Computed values

When an In atom (bonded to 5 O at 2.07 to 2.28 Å) in underdense amorphous InGaZnO4 of density 5.53 g/cm³ (sample 8, generated by quenching, no defect introduced) is calculated with r²SCAN with semicore states (remark: such values missed their lab check, which had only other elements; a learned potential made the glass), the nuclear quadrupole interaction constant C_Q(¹¹⁵In) is -271 MHz.